DFT results

Formula & Space group & Functional & Remark & Result \\
\hline
In7GeIrO8 & F-43m, no. 216 & DFT-r2SCAN & - & ΔH_f -1.53 eV atom⁻¹ \\
Ca3Pt2Ag & Cmmm, no. 65 & DFT-r2SCAN & - & Im ε_inter at ħω = 0.5 eV 22; Im ε_inter at ħω = 0.75 eV 25; Im ε_inter at ħω = 1 eV 31; Im ε_inter at ħω = 1.25 eV 34; Im ε_inter at ħω = 1.5 eV 30; Im ε_inter at ħω = 2 eV 11 \\
Na2Cr(CO3)(SO4) & P21/m & r²SCAN+U & - & per-atom electron population of the occupied Cr(3d) states 4.4; band center ε_3d − E_VBM of occupied Cr states -1.61 eV; per-atom electron population of the occupied C(2p) states 1.4; band center ε_2p − E_VBM of occupied C states -7.91 eV; per-atom electron population of the occupied S(3p) states 1.2; band center ε_3p − E_VBM of occupied S states -9.08 eV \\
CeZnGeO & P4/nmm, no. 129 & DFT-r2SCAN & - & optical dielectric constant (real part, 633 nm) -4.3; imaginary part of the relative permittivity at 633 nm 14 \\
Mg3RhAu & Cmcm, no. 63 & DFT-r2SCAN & - & bulk resistivity times mean free path along the axis where the product is largest 21.8 ×10⁻¹⁶ Ω m² \\
Rb3CmP2S8 & P21, no. 4 & r²SCAN+rVV10 & - & valence band edge splitting ΔE_v between spin channels 0.09 eV; conduction band edge splitting ΔE_c between spin channels 0.23 eV \\
NbFeGe & Pnma & DFT-r2SCAN & - & Nb 4d PDOS at E_F (states/eV/Nb atom) 0.65; Fe 3d PDOS at E_F (states/eV/Fe atom) 0.58; Ge 4s PDOS at E_F (states/eV/Ge atom) 0.010; Ge 4p PDOS at E_F (states/eV/Ge atom) 0.095 \\
ScCu4Zn2 & I4/mmm, no. 139 & DFT-r2SCAN & - & density of electronic states at ε_F 0.50 per eV per atom \\
Nd3TaO7 & Cmcm, no. 63 & r²SCAN shifted to the HSE06 gap & 4f levels left out & energy at which direct absorption first reaches 1 per micrometre 5.45 eV; theoretical E_onset − E_g 0.32 eV; energy at which direct absorption first reaches 10 per micrometre 5.85 eV; linear absorption coefficient (direct transitions, 589 nm) 0.00 per μm; theoretical maximum power conversion efficiency of a 0.5 μm thick solar cell from direct absorption 0.0 % \\
Sr6Ag2Al & Fmmm, no. 69 & DFT-r2SCAN & - & mean atoms-in-molecules (AIM) charge on Sr 0.99 e; mean atoms-in-molecules (AIM) charge on Ag -1.92 e; mean atoms-in-molecules (AIM) charge on Al -2.09 e \\
Ni2InGeO6 & P1, no. 1 & r²SCAN+U & - & hydrostatic pressure coefficient of the energy gap 1.3 meV/GPa; theoretical volumetric deformation potential of the energy gap -0.27 eV; theoretical volume deformation potential of the minimum direct band gap -0.58 eV; d ln M/d ln V 0.57; modulus of hydrostatic compression 199 GPa \\
HfTiSbAs & P63mc & DFT-r2SCAN & - & Im ε_inter at ħω = 0.5 eV 54; Im ε_inter at ħω = 0.75 eV 40; Im ε_inter at ħω = 1 eV 33; Im ε_inter at ħω = 1.25 eV 24; Im ε_inter at ħω = 1.5 eV 21; Im ε_inter at ħω = 2 eV 17 \\